DFT results

Task: estimate the r2SCAN on r2SCAN+rVV10 geometries result for a surface Ti atom (bonded to 6 O; 1.5 Å below the adsorbate-free surface's top heavy atom; Ti-O 1.83 to 2.18 Å) beside intact adsorbed ZrCl4 on hydroxylated anatase TiO2(001) surface (4.7 terminal OH/nm²) (at a coverage of 0.78/nm²) (remark: the real surface's full reconstruction is left out; less sure, as electrons probably drifted into a level that the hole pulls down).
Answer: QTAIM charge of Ti in the presence of the core hole, including the hole's charge 2.10 e

Q: What does r2SCAN on r2SCAN+rVV10 geometries give for a surface Ti atom (bonded to 5 N, and to C of the adsorbate; 0.1 Å below the adsorbate-free surface's top heavy atom) beside the adsorbed product of the step W(CO)6 → W(CO)5* + CO* on clean (100) surface of TiN (at a coverage of 0.86/nm²) (remark: the program warned about the relaxation's electronic state; the product may have lower forms)?
A: The Bader atomic charge q(Ti) in the electronic ground state is 1.81 e and the QTAIM charge of Ti in the presence of the core hole, including the hole's charge is 1.45 e.